First-principles data

When WPd12Sn3 intermetallic (P4/mmm) is calculated with r²SCAN, the unit-cell edge length a is 3.966 Å and the c lattice constant is 16.01 Å. When Zr2AuAl2 intermetallic (P4/mbm) is calculated with HSE06, the calculated electronic band gap is 0.00 eV. We ran PBEsol on Bi2P2TeS (Pmn21) and found that its average volume per atom is 24.5 Å^3/atom. We ran PBEsol on a neutral La vacancy (site 2 of 3) in La4Sb3O4 (C2) (33-atom cell) and found that its avg. 1NN radial relaxation around the defect (+ outward, − inward) is 0.321 Å and its maximum atomic displacement in the host lattice is 0.753 Å. When a Pb_Ag center in SrAgVO4 (strontium silver vanadium oxide) (P21/m) (1 in 4) is calculated with PBEsol, the unit-cell edge length a is 5.695 Å, the b lattice parameter is 5.834 Å, the c lattice constant is 7.086 Å, the mean distance between the dopant and its 4 nearest neighbours is 2.449 Å and the relative variation of the volume per atom is 0.172 %. When Cd4ZnS5 (cadmium zinc sulfide) (Imm2) is calculated with HSE06, the average volume per atom is 24.3 Å^3/atom. We ran HSE06 on a (1 0 1)-oriented surface of Ni8Sb (nickel antimonide) (I4/mmm) (12.9 Å film) and found that its density of states within about 0.2 eV of the Fermi energy is 0.215 states/eV per atom, its spin polarization near the Fermi level is -0.10 % and its maximum spin magnetic moment on a single atom is 1.080 μ_B. When an Al_B center in Ir2BaBP (I4mm) (1 in 5) is calculated with vdW-DF-C09 (remark: doubtful: it includes the strain energy of another functional's geometry), the ΔE_sub is -0.22 eV. When a (1 0 0)-oriented surface of Ir4Rh4Ni intermetallic (I4/mmm) (8.0 Å film) is calculated with HSE06, the density of states within about 0.2 eV of the Fermi energy is 0.813 states/eV per atom. When Rb2H2SeO2Cl4 (Cmc21) is calculated with HSE06, the calculated largest spacing between adjacent energy levels near the Fermi level is 3.779 eV and the calculated gap between the highest occupied and lowest unoccupied levels is 3.779 eV. We ran rev-vdW-DF2 on a (1 0 0)-oriented surface of RhAl8 intermetallic (I4/mmm) (8.4 Å film) (remark: doubtful: it includes the strain energy of another functional's geometry) and found that its surface formation energy is 1.15 J m⁻². When a (0 1 0)-oriented surface of CsCo3O6 (cesium cobalt oxide) (C2/m) (8.4 Å film) is calculated with r2SCAN+rVV10, the E_vac − E_VBM is 5.63 eV.